First-principles data

When the gas-phase reaction IrCp(C2H4)(CO) → IrCp(CO) + C2H4 is calculated with a collision-limit estimate on r²SCAN-D4//PBE0-D3(BJ) (remark: not checked against measurements; a ground state's spin is unsure), the upper-limit estimate of log10(k_∞ / s⁻¹) at T = 200 °C is -8.1, the upper-limit estimate of log10(k_∞ / s⁻¹) at T = 300 °C is -3.4 and the upper-limit estimate of log10(k_∞ / s⁻¹) at T = 400 °C is -0.1.

We ran r²SCAN-D4/SMD//B3LYP-D4 on the wet-etch step in which aqueous H2O2 breaks the Ti-O bond of the TiO2 cluster model Ti(OH)2F-OTi(OH)3 while keeping its own O-O bond (microsolvated by 3 extra waters, 1 mol/L etchant, metal binds the entering ligand first) (remark: this method missed its lab check; the metal has fewer neighbors than in many solids, so may react far more easily than its film; the metal may hold too few waters; ωB97M-V's barriers on metals are below measured ones; forms with a further bridge, which can be much lower, were left out) and found that its Gibbs free energy barrier at 25 °C (largest rise from the reactants or any preceding minimum) is 40.6 kJ mol⁻¹ and its log10 of the pseudo-first-order Eyring rate constant per bond in s⁻¹ at 25 °C and 1 mol/L etchant is 5.7.

When an In atom (bonded to 6 O; 2.72 Å from the defect) at an O vacancy (charge 0; the missing O was bonded to 2 In and 2 Zn; nearest metals In at 1.4 Å, Zn at 2.2 Å, Zn at 2.6 Å, Zn at 2.6 Å and In at 2.7 Å) in amorphous In-Ga-Zn oxide (In:Ga:Zn = 5:1:6) is calculated with HSE06 on r²SCAN geometries (remark: such values missed their lab check, which had only other elements; a learned potential made the glass), the nuclear quadrupole interaction constant C_Q(¹¹⁵In) is 233 MHz.

We ran a mean-field microkinetic model on optB88-vdW//rev-vdW-DF2 (worse than guessing on published processes) on thermal ALD of Mo on Mo(110) from MoI4, then HI, then H2 (doses: 10 Pa for 2 s then 100 Pa for 10 s then 100 Pa for 10 s, with 5 s purges) (remark: this model missed its lab check; unlimited, CVD-like growth from an endless supply of gas) and found that its net Mo loading per cycle at T = 300 °C is 1.4 atoms/nm² and its net Mo loading per cycle at T = 400 °C is 62 atoms/nm².